formula	system	theory	remark	result
β-Si3N4 (0001) with surface densities of 6.0 nm⁻² for NH2 and 6.0 nm⁻² for NH	surface N atom (bonded to 2 H and Si, and to Hf of the adsorbate; donating an H bond to Cl, donating an H bond to N; level with the adsorbate-free surface's top heavy atom; one of 3 alike) beside the adsorbed product of the step N-HfCl3* + NH3 → N-HfCl2(NH2)* + HCl (earlier: HfCl4 binds at N-H and loses Cl as HCl), 0.67 nm⁻² coverage	HSE06 ΔSCF on r2SCAN+rVV10 geometries	its lab check passed, but had no case like this; the product may have lower forms	N 1s core-level binding energy (CLBE, from the surface's pre-adsorption vacuum level, aligned to one measured peak) 402.16 eV; N 1s relative binding energy (substrate line set to zero) 1.72 eV
α-cristobalite SiO2 (101) with silanol number α_OH = 4.9 nm⁻² (single silanols)	N atom (in C4H11NSi; bonded to 2 C and Si; accepting an H bond from O) of the adsorbed product of the step O-SiMe2(NMe2)* + H → O-SiMe2(NMeCH2)* + H2 (earlier: SiMe2(NMe2)2 binds at O-H and loses NMe2 as HNMe2), 0.61 nm⁻² coverage	PBEsol ΔSCF on r2SCAN+rVV10 geometries	its lab check passed, but had no case like this; the product may have lower forms	N 1s core-level binding energy (CLBE, from the surface's pre-adsorption vacuum level, aligned to one measured peak) 404.96 eV